DFT results

| formula | system | method | remark | isotropic ¹³⁹La hyperfine coupling a [MHz] | axial ¹³⁹La hyperfine coupling b (A∥ = a + 2b) [MHz] |
|---|---|---|---|---|---|
| A-type La2O3 | vacancy-Ge pair (v_O–Ge_La), charge 0, spin 1/2, on the O site with 4 La at a mean 2.39 Å, about Cs symmetry, nucleus: La with 6 O at 2.36 to 2.56 Å, 3.97 Å from the atom with the most spin, mean of 2 alike | HSE06 | this charge is never the stable one; the isotropic part lacks core polarization | 29.1 | 5.05 |